First-principles data

With TM, we obtain for a neutral N-on-S antisite defect in Sc2NS (P6_3/mmc) (supercell of 32 atoms) an electronic density of states near the Fermi level (within about 0.4 eV) of 0.341 states/eV per atom.

Calculations on Ge substituting for Ga in GaSiTe4 (I-4) (1 in 8) with DFT-HSE06 (remark: doubtful: the cells may differ in a second way, such as a distortion that only some of them made, so their differences needn't come from the stated change) yield an electronic density of states near the Fermi level (within about 0.4 eV) of 0.506 states/eV per atom.

Calculations on MoPtNi4 (F-43m) with DFT (LDA) yield an electronic density of states near the Fermi level (within about 0.4 eV) of 1.005 states/eV per atom.

Calculations on Al substituting for Zn (site 3 of 5) in Ba2AgZn7 (P-4m2) (site fraction 1/28) with r2SCAN+D4 yield an electronic density of states near the Fermi level (within about 0.4 eV) of 0.560 states/eV per atom.